DFT results

PBEsol+D3 gives cubic Al5Se8(001) surface in F-43m (15.6 Å thick film) (remark: doubtful: the result may owe much to the strain of another method's geometry) a work function of 5.58 eV.
HSE06 predicts that tetragonal Rh5V4(100) surface in I4/mmm (8.0 Å thick film) has a work function of 4.20 eV.
HSE06 predicts that the (100) surface of HfNb4N5 in I4/m (7.0 Å film) has a work function of 3.07 eV.
r2SCAN gives monoclinic As5Sc6Se(010) surface in C2/m (5.7 Å thick film) a work function of 3.99 eV.
r2SCAN+rVV10 predicts that tetragonal CoRh4(110) surface in I4/m (8.3 Å thick film) has a work function of 4.56 eV.
v2-sregTM predicts that the (100) surface of W2GeSi3 in P21/m (9.1 Å film) has a work function of 4.55 eV.
HSE06 predicts that the (111) surface of Zr2Ir6B in Fm-3m (13.9 Å film) has a work function of 5.34 eV.
HSE06 predicts that tetragonal CuNiTe(001) surface in P4/nmm (5.8 Å thick film) (remark: doubtful) has a work function of 4.69 eV.
r2SCAN predicts that orthorhombic Al5BaNiPt(100) surface in Imm2 (4.1 Å thick film) has a work function of 3.08 eV.
HSE12 predicts that rhombohedral Cu2SnSr(11-20) surface in R-3m (8.9 Å thick film) (remark: doubtful: this k-mesh is coarse for a metal) has a work function of 3.56 eV.
PBEsol predicts that cubic AlSe8V4(001) surface in F-43m (10.1 Å thick film) has a work function of 5.07 eV.
MS-PBEl predicts that orthorhombic PScZr2(001) surface in Cmcm (12.5 Å thick film) has a work function of 3.16 eV.
HSE06 predicts that orthorhombic AuSiY(001) surface in Pnma (7.7 Å thick film) has a work function of 2.97 eV.
HSE06 gives tetragonal Au2Pd5Sb(100) surface in I4/mmm (8.2 Å thick film) a work function of 4.93 eV.
PBEsol gives monoclinic Al3Cu2Sr4(110) surface in C2/m (11.7 Å thick film) a work function of 2.54 eV.
LDA predicts that monoclinic AgMo5(100) surface in C2/m (7.7 Å thick film) has a work function of 4.39 eV.